First-principles data

Formula & System & Theory & Remark & ΔBE(O 1s) relative to the O mean in the defect-free film [eV] \\
\hline
amorphous InGaZnO$_{4}$ & O atom (neighbours Zn at 1.91 Å (which has 4 O), Zn at 1.96 Å (5 O), Zn at 1.99 Å (5 O), Zn at 2.07 Å (4 O)), quenched sample no. 6, free of defects & r2SCAN ΔSCF & not checked against measurements; a learned potential made the glass & 0.05 \\